First-principles data

| crystal | space group | theory | mixing energy relative to CrNi3 and WNi3 in the Pm-3m structure [meV per atom] | Poisson's ratio (Voigt–Reuss–Hill average) | longitudinal sound speed in the polycrystalline material [km s⁻¹] | transverse acoustic velocity vT in polycrystalline form [km s⁻¹] | θD^el [K] |
|---|---|---|---|---|---|---|---|
| Ni9WCr2 | P-3m1, trigonal | GGA-PBEsol | -46.98 | 0.295 | 6.124 | 3.300 | 492.0 |